First-principles data

VGa2Br8 (No. 12) by r2SCAN+U+rVV10 → mean Bader basin volume (Ga) 12.6 Å³, mean Bader basin volume (V) 12.3 Å³, mean Bader basin volume (Br) 36.6 Å³
C2H8CuMoN2O4 (No. 14) by r2SCAN+rVV10 → mean Bader basin volume (N) 11.8 Å³, mean Bader basin volume (H) 4.6 Å³, mean Bader basin volume (Cu) 9.7 Å³, mean Bader basin volume (Mo) 11.3 Å³, mean Bader basin volume (C) 7.5 Å³, mean Bader basin volume (O) 16.8 Å³
PtNiSr6 (No. 163) by r2SCAN → mean Bader basin volume (Sr) 35.0 Å³, mean Bader basin volume (Ni) 64.1 Å³, mean Bader basin volume (Pt) 61.5 Å³
NdRu4P12 (Im-3) by r2SCAN → mean Bader basin volume (Nd) 17.9 Å³, mean Bader basin volume (Ru) 15.0 Å³, mean Bader basin volume (P) 15.4 Å³
Ti8C4Bi (No. 12) by r2SCAN → mean Bader basin volume (Ti) 11.4 Å³, mean Bader basin volume (C) 14.3 Å³, mean Bader basin volume (Bi) 32.1 Å³
La3Au4Ge2 (C2/m) by r2SCAN → mean Bader basin volume (La) 21.8 Å³, mean Bader basin volume (Au) 26.2 Å³, mean Bader basin volume (Ge) 23.2 Å³
MgTiRuIr (F-43m) by r2SCAN → mean Bader basin volume (Mg) 4.7 Å³, mean Bader basin volume (Ti) 9.0 Å³, mean Bader basin volume (Ru) 20.2 Å³, mean Bader basin volume (Ir) 24.1 Å³
Cs2RbNpCl6 (P21/c) by r2SCAN+U → mean Bader basin volume (Cs) 41.0 Å³, mean Bader basin volume (Rb) 28.4 Å³, mean Bader basin volume (Np) 21.0 Å³, mean Bader basin volume (Cl) 38.4 Å³
AlCrNb (No. 38) by r2SCAN → mean Bader basin volume (Nb) 17.1 Å³, mean Bader basin volume (Cr) 15.4 Å³, mean Bader basin volume (Al) 13.0 Å³
CdYbRb2As2 (No. 115) by r2SCAN+rVV10 → mean Bader basin volume (Rb) 30.6 Å³, mean Bader basin volume (Yb) 18.0 Å³, mean Bader basin volume (Cd) 23.9 Å³, mean Bader basin volume (As) 40.1 Å³
PtIr2RuLa8 (No. 10) by r2SCAN → mean Bader basin volume (La) 31.0 Å³, mean Bader basin volume (Ru) 36.8 Å³, mean Bader basin volume (Ir) 39.4 Å³, mean Bader basin volume (Pt) 40.7 Å³
TlCd3Ba4 (No. 139) by r2SCAN → mean Bader basin volume (Ba) 32.1 Å³, mean Bader basin volume (Cd) 43.1 Å³, mean Bader basin volume (Tl) 47.4 Å³
Sc3Rh3Ga8 (Immm) by r2SCAN → mean Bader basin volume (Sc) 11.9 Å³, mean Bader basin volume (Rh) 19.1 Å³, mean Bader basin volume (Ga) 17.6 Å³
V4Cu9O18Cl2 (No. 2) by r2SCAN+U → mean Bader basin volume (Cu) 10.6 Å³, mean Bader basin volume (V) 7.5 Å³, mean Bader basin volume (O) 14.0 Å³, mean Bader basin volume (Cl) 30.5 Å³
Pt2Ni5V2 (No. 2) by r2SCAN → mean Bader basin volume (V) 9.3 Å³, mean Bader basin volume (Ni) 11.2 Å³, mean Bader basin volume (Pt) 16.9 Å³
Al5Co6Zr (No. 65) by r2SCAN → mean Bader basin volume (Zr) 12.0 Å³, mean Bader basin volume (Co) 17.5 Å³, mean Bader basin volume (Al) 6.1 Å³
NiBr3 (No. 148) by r2SCAN+U+rVV10 → mean Bader basin volume (Ni) 10.3 Å³, mean Bader basin volume (Br) 30.2 Å³
ZnNi4Fe (No. 12) by r2SCAN → mean Bader basin volume (Fe) 10.4 Å³, mean Bader basin volume (Ni) 11.3 Å³, mean Bader basin volume (Zn) 10.8 Å³
NiZr3 (No. 63) by r2SCAN → mean Bader basin volume (Zr) 19.7 Å³, mean Bader basin volume (Ni) 20.6 Å³
Pd2GaAl4 (R-3m) by r2SCAN → mean Bader basin volume (Pd) 31.3 Å³, mean Bader basin volume (Ga) 21.8 Å³, mean Bader basin volume (Al) 9.6 Å³
La2Ni2InAl (Cm) by r2SCAN → mean Bader basin volume (La) 23.6 Å³, mean Bader basin volume (Ni) 19.8 Å³, mean Bader basin volume (In) 27.2 Å³, mean Bader basin volume (Al) 17.3 Å³
Ac2PH2Br (No. 164) by r2SCAN → mean Bader basin volume (Ac) 24.8 Å³, mean Bader basin volume (P) 31.4 Å³, mean Bader basin volume (H) 10.2 Å³, mean Bader basin volume (Br) 34.0 Å³
Mg4Pd7Au (P-1) by r2SCAN → mean Bader basin volume (Mg) 5.6 Å³, mean Bader basin volume (Pd) 20.9 Å³, mean Bader basin volume (Au) 19.4 Å³
AlTi3 (No. 223) by r2SCAN → mean Bader basin volume (Ti) 14.6 Å³, mean Bader basin volume (Al) 23.4 Å³